Simulation summary

HfZrCu2Ga2 (P-6m2)
functional: r²SCAN
remark: metallic, and in good metals electrons carry most of the heat
bulk-to-shear modulus ratio: 1.52
longitudinal sound velocity v_L: 5.29 km/s
transverse acoustic velocity: 3.13 km/s
average elastic wave velocity v_m: 3.47 km/s
θ_Debye: 408 K
minimum lattice thermal conductivity: 1.0 W/mK

Sc2Co2Si (Immm)
functional: r²SCAN
zz component of the Sc electric-field-gradient tensor in its principal axis system: -2.94 ×10²¹ V/m²
Sc-site field-gradient asymmetry parameter: 0.71
magnitude of e²qQ/h at the Sc site: 15.6 MHz
Sc NQR frequency ν_NQR (highest line): 3.17 MHz
zz component of the Co electric-field-gradient tensor in its principal axis system: 0.50 ×10²¹ V/m²
Co-site field-gradient asymmetry parameter: 0.89

tetragonal SrAg4In4 (I4/m)
functional: r²SCAN
D(E_F): 0.31 per eV per atom

willemite (Zn2SiO4)
functional: r²SCAN
E(VB) − E(VB−1): 0.01 eV

orthorhombic Ba2CoO4 (Cmcm)
functional: HSE
calculated E_gap: 3.1 eV

monoclinic Fe2Co3Pt4 (C2/m)
functional: r²SCAN
density of states at the Fermi level with spin-orbit coupling: 0.54 per eV per atom
spin-orbit-corrected cohesive energy E_coh: 5.06 eV atom⁻¹

monoclinic K4AuICl2 (P2/m)
functional: r2SCAN+rVV10
Cl 3p orbital occupancy per atom: 5.8
centre of gravity of the occupied Cl 3p states with respect to the top of the valence band: -2.30 eV

rhombohedral Sr2LaF7 (R3m)
functional: HSE
calculated E_gap: 7.9 eV

Ba2SrPt4Sb3 (P-4m2)
functional: r2SCAN+rVV10
volume per atom: 25 Å^3/atom

monoclinic Tl2InPuBr6 (P2_1/c)
functional: r2SCAN+U
zz component of the Tl electric-field-gradient tensor in its principal axis system: 5.02 ×10²¹ V/m²
Tl-site field-gradient asymmetry parameter: 0.40
zz component of the In electric-field-gradient tensor in its principal axis system: 1.78 ×10²¹ V/m²
In-site field-gradient asymmetry parameter: 0.62
magnitude of e²qQ/h at the In site: 33.3 MHz
In NQR frequency ν_NQR (highest line): 5.37 MHz

C36H26S4 (P-1)
functional: r2SCAN+rVV10 shifted to the HSE06 gap
RI (long-wavelength limit): 2.53
electronic contribution to the dielectric constant: 6.40
optical birefringence (λ → ∞): 1.224
Δn at 589 nm: 4.423
energy at which direct absorption first reaches 1 per micrometre: 1.33 eV
calculated optical absorption onset relative to E_g: 0.00 eV

monoclinic La6RhCl11 (C2/m)
functional: r2SCAN+rVV10
average net Bader charge per La atom: 1.77 e
average net Bader charge per Rh atom: -2.21 e
average net Bader charge per Cl atom: -0.76 e

monoclinic Ca2MgIr2Sn3 (Cm)
functional: r²SCAN
D(E_F): 0.42 per eV per atom

Ba3Si4P6 (P21/m)
functional: r2SCAN shifted to the HSE06 gap
n (E ∥ b, λ = 589 nm): 3.27
index of refraction at 589 nm almost perpendicular to the ab-plane: 3.27
index of refraction at 589 nm along a principal axis tilted 4° from a: 3.44

tetragonal CsCaHCl2 (P4/mmm)
functional: r2SCAN+rVV10
volume per atom: 27 Å^3/atom

tetragonal Y6AgAl (I4/mmm)
functional: r²SCAN
maximum ρλ over the transport axes: 364 ×10⁻¹⁶ Ω m²